First-principles data

Fe2GaGe (space group I4/mmm) was studied in r2SCAN, where its total magnetic moment per atom equals 0.00 μB per atom.
the scheelite-type LuVO$_{4}$ (114) surface (space group I4$_{1}$/a) was studied in r2SCAN, where its γ$_{surf}$ equals 1.02 J/m².
tetragonal intermetallic Cr$_{3}$Ni$_{3}$Pd (space group I4/mmm) was studied in r2SCAN, where its formation energy equals -0.01 eV atom⁻¹.
tetragonal Sr$_{3}$TiO$_{5}$ (strontium titanium oxide) (space group P4/mmm) (spin-unpolarized) was studied in r2SCAN, where its crystal density equals 4.94 g/cc and its energy of cohesion equals 5.94 eV atom⁻¹.
Within r2SCAN, the (112) surface of Fe3RhAl4 (space group I4/mmm) is found to have a work function of 4.51 eV.
tetragonal Sr$_{2}$Al$_{2}$SiO$_{7}$ (space group P$\bar{4}$2$_{1}$m) was studied in r2SCAN, where its rigidity modulus equals 57 GPa and its Young's modulus E equals 146 GPa.
RbNaZn2Se3 (space group C2/c) (no spin) was studied in r2SCAN, where its calculated minimum direct band gap equals 2.15 eV.
Within PBEsol, MnPtSi2 (space group P21/m) is found to have an atomic volume of 13.2 Å³ per atom.
MgTi3N (space group Pm-3m) was studied in r2SCAN, where its rigidity modulus equals 86 GPa and its Young's modulus E equals 216 GPa.
orthorhombic intermetallic Th$_{2}$Fe$_{2}$In (space group Cmmm) (double counting: fixed, bands: r2scan, kelvin: 600) was studied in r2SCAN+DMFT at 600 K with a fixed double counting, paramagnetic, where its PM-state E$_{gap}$ (DMFT) equals 0.0 eV, its largest screened local moment along one axis from paramagnetic DMFT equals 0.79 μB and its maximum instantaneous local moment along a single axis (DMFT) equals 1.90 μB.
trigonal MnAl$_{3}$N$_{4}$ (manganese aluminum nitride) (space group P3m1) was studied in r2SCAN (remark: the magnetic order is undecided), where its total magnetic moment per atom equals 0.00 μB per atom.
trigonal CaMg$_{4}$Zn$_{4}$P$_{6}$ (calcium magnesium zinc phosphide) (space group P$\bar{3}$m1) was studied in r2SCAN, where its atomic volume equals 18.5 Å³ per atom.
Within r2SCAN, a (001) slab of tetragonal Bi$_{2}$Cd$_{5}$O$_{8}$ (bismuth cadmium oxide) (space group I4/mmm) is found to have a γ$_{surf}$ of 0.38 J/m².
Within r2SCAN, orthorhombic K$_{2}$TaTcO$_{5}$F (space group Cmmm) is found to have an atomic volume of 12.7 Å³ per atom.
cubic Lu$_{3}$InC (lutetium indium carbide) (space group Pm$\bar{3}$m) was studied in PBEsol, where its bulk modulus B$_{0}$ equals 94 GPa.
MnFeSi5 (space group Cmcm) (compare: mixture) was studied in BEEF-vdW against the same mixture relaxed again, where its E(compound) − E(competing-phase mixture) in BEEF-vdW equals 63 meV atom⁻¹.
triclinic Cu$_{3}$GaO$_{3}$ (copper gallium oxide) (space group P1) was studied in r2SCAN, where its crystal density equals 6.74 g/cc, its energy relative to the most stable decomposition products equals 50 meV atom⁻¹, its energy of cohesion equals 4.33 eV atom⁻¹ and its total DOS at the Fermi energy equals 0.10 per eV per atom.
Within r2SCAN, monoclinic BaTe$_{2}$O$_{7}$ (space group C2/c) is found to have a crystal density of 6.33 g/cc, an energy relative to the most stable decomposition products of 7 meV atom⁻¹ and an energy of cohesion of 4.19 eV atom⁻¹.
Within r2SCAN+rVV10, triclinic AgTiNbO$_{5}$ (silver titanium niobium oxide) (space group P$\bar{1}$) is found to have a total magnetic moment per atom of 0.00 μB per atom.
Within r2SCAN, trigonal intermetallic CaAl$_{9}$Sn$_{5}$ (space group P3) is found to have a crystal density of 4.02 g/cc, an energy of cohesion of 3.35 eV atom⁻¹ and a total DOS at the Fermi energy of 0.343 per eV per atom.
Within r2SCAN, monoclinic GdGaO$_{2}$ (gadolinium gallium oxide) (space group P2$_{1}$/m) is found to have a crystal density of 6.67 g/cc, an energy relative to the most stable decomposition products of 243 meV atom⁻¹, an energy of cohesion of 5.68 eV atom⁻¹ and a total DOS at the Fermi energy of 0.05 per eV per atom.
Within r2SCAN, ThCr2Si2-type BaRu2As2 (space group I4/mmm) is found to have a formation energy of -0.81 eV atom⁻¹.
orthorhombic Tl$_{3}$In$_{2}$O$_{5}$(OH)$_{5}$ (space group Pmn2$_{1}$) was studied in r2SCAN+rVV10, where its formation energy equals -1.21 eV atom⁻¹.
the monoclinic N$_{2}$O$_{4}$ (011) surface was studied in r2SCAN+rVV10, where its γ$_{surf}$ equals 0.14 J/m².
triclinic Y$_{2}$Zr$_{2}$O$_{7}$ (yttrium zirconium oxide) (space group P$\bar{1}$) was studied in r2SCANh, where its calculated E$_{g}$ equals 4.77 eV.
triclinic Cs$_{4}$NaPbNS$_{3}$ (space group P$\bar{1}$) was studied in r2SCAN, where its formation energy equals -0.99 eV atom⁻¹.
hexagonal MgBe$_{3}$SiB$_{3}$P$_{3}$O$_{18}$ (space group P$\bar{6}$c2) was studied in HSE06, where its formation energy equals -2.56 eV atom⁻¹.
Within r2SCAN, tetragonal RuIr$_{2}$O$_{6}$ (ruthenium iridium oxide) (space group P4$_{2}$/mnm) is found to have a bulk modulus B$_{0}$ of 284 GPa.
palmierite-type Ba$_{3}$Nb$_{2}$O$_{8}$ (space group R$\bar{3}$m) was studied in r2SCAN, where its crystal density equals 5.32 g/cc, its energy relative to the most stable decomposition products equals 24 meV atom⁻¹ and its energy of cohesion equals 6.35 eV atom⁻¹.
Within r2SCAN, a (10$\bar{1}$) slab of monoclinic Mn$_{2}$Ni$_{2}$GaAs (manganese nickel gallium arsenide) (space group P2$_{1}$/m) is found to have a work function of 4.18 eV.
Within r2SCAN with spin-orbit coupling, tetragonal Bi$_{2}$OS$_{2}$ (space group P4/nmm) is found to have a signed inversion gap at the r2SCAN level (positive if normal, negative if inverted) of 2.36 eV.
Within r2SCAN, FeRu (space group Pm-3m) (no spin) is found to have a calculated E$_{g}$ of 0.00 eV.